DFT results

When a free-standing (011) film of 3 cation layers cut from non-polar orthorhombic (Pbcn) HfO2 (indexed on a 4.9 × 5.7 × 5.2 Å cell, bare) is calculated with r2SCAN on r2SCAN+rVV10 geometries (remark: not checked against measurements), the E(parent bulk) − E(monoclinic P21/c bulk) is 92.7 meV per cation.
We ran LDA on r2SCAN+rVV10 geometries on a Pca2_1 Hf0.5Zr0.5O2 (001) slab in vacuum (6 cation layers) (polar axis along c, alternating Hf/Zr layers, uptake of 1 HF per 26 Å² on each face, face polarity labels taken from the as-cut slab) (remark: not checked against measurements) and found that its E(parent bulk) − E(monoclinic P21/c bulk) is 43.9 meV per cation.
We ran LDA on r2SCAN+rVV10 geometries on a free-standing (001) film of 8 cation layers cut from tetragonal (P42/nmc) ZrO2 (indexed on a 3.6 × 3.6 × 5.2 Å cell, with 2 H2O taken up on each face per 26 Å² cell) (remark: not checked against measurements) and found that its E(parent bulk) − E(monoclinic P21/c bulk) is 54.7 meV per cation.